{"compound": "the gas-phase protolysis MoO2F2 + HCl → MoO2ClF + HF", "method": "transition-state theory with Eckart tunneling on r2SCAN-D4//ωB97X-D3(BJ)", "remark": "the same calculation in ωB97M-V missed its lab check on rates", "log10 of the high-pressure-limit rate constant (cm³ molecule⁻¹ s⁻¹) at 100 °C": -17.2, "log10 of the high-pressure-limit rate constant (cm³ molecule⁻¹ s⁻¹) at 200 °C": -16.3, "log10 of the high-pressure-limit rate constant (cm³ molecule⁻¹ s⁻¹) at 300 °C": -15.8, "log10 of the high-pressure-limit rate constant (cm³ molecule⁻¹ s⁻¹) at 400 °C": -15.3}
{"compound": "NH3* + O* → NH2* + OH* on Co(0001)", "method": "harmonic transition-state theory on RPBE//rev-vdW-DF2", "log10 of the reverse rate coefficient in s⁻¹ per surface site at 300 °C, for unit coverages of the reacting species": 8.3}
{"compound": "gaseous TaEtCl2", "system": "name: dichloro(ethyl)tantalum", "method": "ωB97M-V without VV10//ωB97X-D3(BJ)", "remark": "not checked against measurements; a ground state's spin is unsure", "mean static electronic polarisability [Å^3]": 14.9}
{"compound": "isolated neutral Ag–Hf diatomic system", "system": "lowest electronic state found, relative to the separated-atom limit", "method": "scalar-relativistic Hartree-Fock", "remark": "not checked against measurements; lacks spin-orbit coupling, which matters here", "interaction potential at an internuclear distance of 1.8 Å [eV]": 8.853, "interaction potential at an internuclear distance of 2 Å [eV]": 4.223, "interaction potential at an internuclear distance of 2.2 Å [eV]": 1.838, "interaction potential at an internuclear distance of 2.4 Å [eV]": 0.603}
{"compound": "Ga2O3 (amorphous)", "system": "O atom (bonded to 3 Ga; 3.25 Å from the defect) at interstitial H (charge -1; as a hydroxyl; nearest metals Ga at 2.4 Å, Ga at 2.4 Å, Ga at 2.5 Å, Ga at 2.8 Å and Ga at 3.2 Å)", "method": "LAK on r2SCAN geometries", "remark": "such values missed their lab check; a learned potential made the glass; metals trap two of the electrons, and in HSE06 such forms are almost never as stable as charge +1; includes a lasting rearrangement of the glass", "¹⁷O C_Q [MHz]": 6.00}
{"compound": "O vacancy in the vicinity of the a-SiO2/a-Hf0.5Zr0.5O2 interface", "system": "d = 5.6 Å from interface 1 into a-Hf0.5Zr0.5O2, local coordination 3 × Zr", "method": "r²SCAN", "remark": "one site in one model; shallow levels aren't counted; a lower structure may be missing", "equilibrium trap charge state with EF at Ev of a-Hf0.5Zr0.5O2 [e]": 2, "thermodynamically stable charge state for EF at the a-Hf0.5Zr0.5O2 CBM [e]": -2}
{"compound": "solid Ga(C14H28NSi3)(Et)2 (C14H28NSi3 has SMILES C[Si](C)(C)[C-]([Si](C)(C)C)[Si](C)(C)c1ccccn1)", "system": "molecular crystal, space group P-1, 2 formula units per primitive cell, hypothetical packing copied from the Al analogue", "method": "rev-vdW-DF2", "mass per unit volume [g/cm3]": 1.238}
{"compound": "AlN", "system": "Pb atom occupying an Al lattice site (Pb_Al), charge state +1, free-carrier scattering neglected, defect concentration 1 × 10²⁰ cm⁻³", "method": "r2SCAN + T-matrix and Boltzmann transport", "remark": "this method missed its lab check on dopants that give free carriers; the defect's scattering is probably a little low", "lattice thermal conductivity perpendicular to the c axis at 300 K [W/m·K]": 114, "κL ∥ c at 300 K [W/m·K]": 120}
{"compound": "the reaction CH2CHCHCH2O* + O* → CH2CHCCH2O* + OH* on Ru(10-15)", "method": "harmonic transition-state theory on RPBE//rev-vdW-DF2", "log₁₀(k1/s⁻¹), forward step, per site with θ = 1 for each adsorbed reactant, T = 200 °C": -11.2, "log₁₀(k1/s⁻¹), forward step, per site with θ = 1 for each adsorbed reactant, T = 300 °C": -7.0, "log₁₀(k1/s⁻¹), forward step, per site with θ = 1 for each adsorbed reactant, T = 400 °C": -4.1, "log10 of the reverse rate coefficient in s⁻¹ per surface site at 300 °C, for unit coverages of the reacting species": 0.7}
{"compound": "heterostructure of SiO2 on 4H-SiC with (11-20) substrate orientation", "system": "Si atom (bonded to 3 C at 1.91 to 2.07 Å; 0.0 Å from the defect's centre; 0.6 Å into the 4H-SiC from the interface) at a Si dangling bond (backed by three C) (charge -1; 0.6 Å into the 4H-SiC from the interface) in a stack", "method": "r2SCAN ΔSCF on HSE06 geometries", "remark": "atoms' shifts narrowly missed their lab check; one small model of the interface; the frozen core made Si's shifts 12% too large in test molecules", "Si 2p CLS vs. the mean BE inside defect-free 4H-SiC [eV]": -2.34}
{"compound": "hexagonal InN", "space_group": "P63mc", "system": "γ-line for a rigid shift of 1/3[1-100] on the (0001) plane, glide set, p = 10×10²⁰ cm⁻³", "method": "r²SCAN", "remark": "not checked against measurements", "unstable stacking-fault energy, relaxed only along the normal [mJ/m²]": 1372, "fractional slip displacement at the energy maximum, relaxed only along the plane normal": 0.5, "ideal shear strength (atoms relaxed only normal to the slip plane) [GPa]": 21.75, "γ-surface energy at the full slip vector, atoms relaxed only perpendicular to the slip plane [mJ/m²]": 81.9}
{"compound": "Si", "system": "Sb–C defect pair (Sb_Si–C_i), charge +2, spin 1/2, about Cs symmetry, nucleus: Si with 1 C at 1.85 Å and 3 Si at 2.34 to 2.43 Å, 1.85 Å from the atom with the most spin", "method": "PBEsol on HSE06 geometries", "remark": "another electronic state than HSE06's", "local spin population from Voronoi analysis [electrons]": 0.017}
{"compound": "single Ru adatom on bare Si0.5Ge0.5(100), with buckled dimers (p(2×2))", "system": "with any surface reaction taken into account", "method": "r2SCAN+rVV10", "remark": "this method missed its lab check; it reacts with the surface, and a lower structure may well be missing", "adsorption energy relative to the isolated gas-phase atom (positive = exothermic) [eV]": 4.83}
{"compound": "InGaZnO4 (amorphous)", "system": "In atom (bonded to 6 O; 3.87 Å from the defect) at interstitial H (charge -1; as a hydroxyl; nearest metals Zn at 2.3 Å, Ga at 2.3 Å, In at 2.6 Å, Ga at 2.7 Å and Ga at 3.2 Å)", "method": "r²SCAN", "remark": "not checked against measurements; a learned potential made the glass; it may ionize in a larger cell; metals trap two of the electrons, and in HSE06 such forms are almost never as stable as charge +1; includes a lasting rearrangement of the glass; without the cell's charged background, about 0.2 eV higher per unit of positive charge; with the core hole its sign may differ", "ΔEB(In 1s, initial state) with respect to the pristine-film In average [eV]": -0.32, "initial-state ΔBE(In 1s) vs. the same atom without the defect [eV]": -0.01}
{"compound": "monoclinic (P21/c) ZrO2 with Be on 9.38% of the cation sites and compensating vacancies on 4.69% of the O sites", "system": "stress-free, one quasi-random Zr29Be3O61 cell", "method": "HSE06 on r2SCAN+rVV10 geometries", "remark": "not checked against measurements; a more distorted form of the stress-free polar phase is lower", "offset of the highest occupied level from that of the polar Pca2_1 phase, aligned at the anions [eV]": 0.01, "CBM relative to the polar Pca21 phase's CBM, anion-aligned [eV]": -0.23}
{"compound": "reaction B2* → 2 B* on Al-terminated θ-CuAl2(001)", "method": "harmonic transition-state theory on r2SCAN+rVV10//rev-vdW-DF2", "remark": "the same calculation in rev-vdW-DF2 missed its lab check on barriers; the saddle has no imaginary mode on a rigid slab; the surface itself rearranges; the barrier may be too low, as DFT didn't follow the whole path", "log10 of the forward rate coefficient in s⁻¹ at 200 °C": 2.2, "log10 of the forward rate coefficient in s⁻¹ at 300 °C": 4.1, "log10 of the forward rate coefficient in s⁻¹ at 400 °C": 5.5, "log10 of the reverse rate coefficient in s⁻¹ per surface site at 300 °C, for unit coverages of the reacting species": 6.8}
{"compound": "alpha-As2Te3", "system": "Zn in an interstitial position (Zn_i)", "method": "r2SCAN+rVV10", "zinc Bader net charge at a total defect charge of +2 [e]": 0.54, "zinc Bader net charge at a total defect charge of 0 [e]": 0.51}
{"compound": "cubic Pd3In", "space_group": "Pm-3m", "system": "after r2SCAN structural relaxation", "method": "HSE06", "ballistic conductance per unit area across the (001) plane [×10¹⁵ S/m²]": 0.664, "ballistic conductance per unit area across the (110) plane [×10¹⁵ S/m²]": 0.673, "ballistic conductance per unit area across the (111) plane [×10¹⁵ S/m²]": 0.667}
{"compound": "monoclinic HfO2", "system": "Pb atom occupying a Hf lattice site (Pb_Hf)", "method": "DD-RSH-CAM", "remark": "spin-orbit coupling matters here, and is left out", "trap level Et − Ev (0/-2) [eV]": 3.94, "trap depth Ec − Et (0/-2) [eV]": 2.85}
{"compound": "2H-MoS2:Nb (P63/mmc, [Nb] = 3.7×10²⁰ cm⁻³, 2% of Mo sites)", "system": "bulk layered material, neutral dopants in a periodic supercell, r2SCAN+rVV10 lattice constants of the pristine host", "method": "r2SCAN+rVV10", "remark": "not checked against measurements", "mean Δa/a0 (free cell) [%]": -0.042, "relative change in lattice parameter c on relaxing the cell [%]": -0.459, "lattice strain perpendicular to the c axis upon cell relaxation [%]": 0.166, "dopant-induced linear strain normalized to dopant density [Å^3]": -1.14, "computed ΔEg from dopant-induced strain only [eV]": -0.028}
{"compound": "hydrolysis of the Si–O bond of Si(CH3)2(OH)-OSiH3 (a low-k organosilicate cluster model) in aqueous solution", "system": "associative reaction in pure water with 3 more waters included explicitly, alternative to the lowest route found", "method": "ωB97M-V/C-PCM//B3LYP-D4", "remark": "this method missed its lab check", "Gibbs free energy barrier at 25 °C (largest rise from the reactants or any preceding minimum) [kJ mol⁻¹]": 140.8}
{"compound": "dissociative electron capture by gaseous MoO2F2 to give MoO2F⁻ and atomic fluorine", "method": "B2GP-PLYP-D3(BJ)//ωB97X-D3(BJ)", "remark": "not checked against measurements", "thermodynamic energy threshold E_thr at 0 K [eV]": 3.54}
{"compound": "amorphous SiO2 of ordinary density, built by bond switching", "system": "one H2O molecule", "method": "r2SCAN on r2SCAN+rVV10 geometries", "remark": "not checked against measurements; the glass is a bond-switching model; in some cells a lower path may be missing", "activation energy for permeation, from the gas phase to the top of the easiest path through the glass (median of 5 cells) [eV]": 0.27, "overall diffusion barrier along the optimal minimum-energy path (MEP) through the glass, referenced to the lowest-energy site (5-cell median) [eV]": 0.68}
{"compound": "adsorbed Rh(CH2CHCH2)3 on Rh(111) with preadsorbed O at 5.1 atoms/nm²", "system": "lateral cell area: 1.57 nm²", "method": "rev-vdW-DF2", "minimum adsorbate–surface C–Rh distance [angstrom]": 2.19, "longest intra-adsorbate Rh-C bond length [angstrom]": 2.40, "longest intra-adsorbate C-C bond length [angstrom]": 1.45}
{"compound": "reaction MoH2Cp2* + H* → MoH2(Cp)* + CpH* on Mo(110) precovered with 4.6 H per nm²", "system": "lateral cell area: 1.75 nm²", "method": "RPBE//rev-vdW-DF2", "remark": "the barrier may be too low, as DFT didn't follow the whole path; DFT didn't follow the whole path", "activation barrier from reactants adsorbed at infinite separation [eV]": 1.11}
{"compound": "B31 NiSi", "system": "no grain boundaries, completely diffuse surface scattering, orientation average", "method": "RPBE + a Boltzmann size-effect model", "remark": "not checked against measurements; its bulk resistivity comes from a calculation that missed its lab check", "ρ(295 K) of a square wire, w = h = 5 nm [μΩ-cm]": 35.9, "ρ(295 K) of a square wire, w = h = 10 nm [μΩ-cm]": 22.9, "ρ(295 K) of a square wire, w = h = 20 nm [μΩ-cm]": 16.4, "ρ(295 K) of a square wire, w = h = 50 nm [μΩ-cm]": 12.5}
{"compound": "hydroxyl-terminated α-Al2O3(0001) at a bridging OH coverage of 15.3 nm⁻²", "system": "C atom (in C6H16HfN2; bonded to 2 H, N and C; C-N 1.45 Å, C-C 1.52 Å) of the adsorbed product of the step O-H* + O-Hf(NEtMe)3* → (O)2Hf(NEtMe)2* + HNEtMe (earlier: Hf(NEtMe)4 binds at O-H and loses NEtMe as HNEtMe), surface concentration Γ = 0.73 nm⁻²", "method": "r2SCAN+rVV10", "remark": "the product may have lower forms", "interatomic distance between bonded C and H atoms [angstrom]": 1.10, "height relative to the topmost heavy atom of the surface before adsorption [angstrom]": 3.5}
{"compound": "antipolar orthorhombic (Pbca) ZrO2 with Sc on 6.25% of the cation sites and compensating vacancies on 1.56% of the O sites", "system": "clamped to the polar phase's (111) plane at 0% biaxial strain, in its own lowest orientation, one quasi-random Zr30Sc2O63 cell", "method": "PBEsol", "remark": "not checked against measurements", "energy above the polar Pca2_1 film [meV per formula unit]": -7.8}
{"compound": "gas-phase ion-pair dissociation e⁻ + TiCl3I → TiCl3⁺ + I⁻ + e⁻", "method": "PBE0-D3(BJ)//ωB97X-D3(BJ)", "remark": "not checked against measurements", "thermodynamic energy threshold E_thr at 0 K [eV]": 8.38}
{"compound": "Co_Hf in free-standing monolayer 1T-HfS2", "method": "dielectric-dependent range-separated hybrid r2SCAN", "remark": "such values missed their lab check", "trap level Et − Ev (+1/0) [eV]": 0.65, "donor ionization energy (+1/0) [eV]": 2.40, "ε(+1/0) vs. vacuum [eV]": -6.84, "acceptor ionization energy (0/-1) [eV]": 0.99, "trap depth Ec − Et (0/-1) [eV]": 2.07, "ε(0/-1) vs. vacuum [eV]": -6.51}
{"compound": "InAs", "system": "Cl atom occupying an As lattice site (Cl_As), each chemical potential set to the energy per atom of the pure element", "method": "HSE06", "remark": "not checked against measurements", "formation energy with the Fermi level at midgap [eV]": -0.68, "most stable charge state with the Fermi level at midgap [e]": 2, "defect formation energy ΔHD,q (q = +2, EF = EV) [eV]": -1.10}
{"compound": "hexagonal La3TiSb5", "space_group": "P63/mcm", "system": "after r2SCAN structural relaxation", "method": "PBEsol + Boltzmann transport with a constant mean free path", "remark": "the same calculation in r2SCAN missed its lab check; without dispersion, so weakly bound layers or chains may lie too far apart; the mean Hall coefficient's sign depends on the scattering that is assumed; so anisotropic that a polycrystal's value can lie far from the mean", "ordinary RH at 295 K (H ∥ a, low-field limit, negative if electron-like) [×10⁻¹⁰ m³/C]": 7.17, "low-field ordinary Hall coefficient RH at 295 K for B ∥ c [×10⁻¹⁰ m³/C]": -21.3, "ordinary Hall effect (OHE) coefficient averaged over orientations at 295 K (weak field, negative for electrons) [×10⁻¹⁰ m³/C]": -2.32}